Simulation summary

* ζ-CrZn13: SevenNet-l3i5 (machine-learned potential) E_form -0.01 eV/atom
* CuPt-ordered InGaSb2 in R3m: LDA E_form -0.08 eV/atom
* ordered Sn0.125Si0.875 in Amm2, orthorhombic: PET-OMat-S (machine-learned potential) E_form 0.08 eV/atom
* SiS2 in C2, monoclinic: PBEsol E_form -0.52 eV/atom [experiment: SiS2 (Ibam): formation enthalpy = -250.6 kJ/mol, or -0.8658 eV/atom (298 K)]
* LiBiO2 in I41/amd, tetragonal: PW91 E_form -1.40 eV/atom
* HfMoN2 in P-3m1, trigonal: PET-OMAD-S (machine-learned potential) E_form -1.01 eV/atom
* Ti2Ta2NbRu5 in P4/mmm, tetragonal: SevenNet-0 (machine-learned potential) E_form -0.51 eV/atom
* ordered TlGeBr1.5I1.5 in Cm, monoclinic: PET-OMat-S (machine-learned potential) E_form -0.69 eV/atom
* ordered Ga0.75In0.25As in P3m1, trigonal: PET-MAD-S 1.6+D3(BJ) (machine-learned potential) E_form -0.39 eV/atom
* ordered Cd0.5Hg0.25Zn0.25S in P3m1, trigonal, P3m1 chemical order, 30% hetero-pairs: PET-OMAD-S+D3(BJ) (machine-learned potential) E_form -0.58 eV/atom
* Na2CdCrF7 in Ima2, orthorhombic: PBE+U E_form -2.88 eV/atom
* SrTiO3 in Amm2: PBE E_form -3.12 eV/atom [experiment: SrTiO3 (Pm-3m): formation enthalpy = -400.9 kcal/mol, or -3.477 eV/atom (298 K)]